Computed values

rev-vdW-DF2 run on CH2CH2I adsorbed on PF3-precovered Mo(110) with 3.6 PF3 per nm², surface cell area 1.12 nm² finished: nearest surface Mo distance from adsorbate C = 2.32 Å, nearest surface Mo distance from adsorbate H = 2.06 Å, nearest surface Mo distance from adsorbate I = 2.79 Å, r_max(C–H), adsorbate-internal bonds = 1.15 Å, C–C bond length in the adsorbate = 1.50 Å, intramolecular C–I bond length of the adsorbed species = 2.33 Å